crystal & symmetry & functional & result \\
\hline
BaCaS$_{2}$ & No. 194 & DD-RSH-CAM & calculated smallest direct gap 4.258 eV \\
NaGaAs & No. 12 & HSE06 & calculated band gap 0.64 eV \\